compound; symmetry; case; theory; remark; mean phonon-defect scattering rate from the mass change alone (2 THz) [ns⁻¹]; mean phonon-defect scattering rate from the mass change alone (3 THz) [ns⁻¹]; mean phonon-defect scattering rate from the mass change alone (4 THz) [ns⁻¹]; mean phonon-defect scattering rate from the mass change alone (6 THz) [ns⁻¹]; mean phonon-defect scattering rate from the mass change alone (8 THz) [ns⁻¹]; mean phonon-defect scattering rate from the mass change alone (12 THz) [ns⁻¹]
3C-SiC; F-43m; Se on C's site, charge +1, 1 unpaired electron, no free-carrier scattering, 1e20 defects/cm³; PBEsol (partly with r2SCAN force constants) + T-matrix and Boltzmann transport; "the same calculation in r2SCAN missed its lab check on dopants that give free carriers; leaves out scattering by the defect's spin or reorientation"; 0.51; 3.6; 20; 260; 89; 70